First-principles data

At the GGA-PBEsol level, YMoN3 (Ama2) shows a transverse sound velocity v_t of the polycrystalline aggregate of 3.440 km/s and a θ_D from the mean sound velocity of 470.8 K.